First-principles data

- Ca2La2Pd2CuAg [Cm]: MS0 (remark: doubtful: it includes the strain energy of another functional's geometry) mixing enthalpy with respect to Amm2 CaLaPdCu and Amm2 CaLaPdAg 2.287 meV atom⁻¹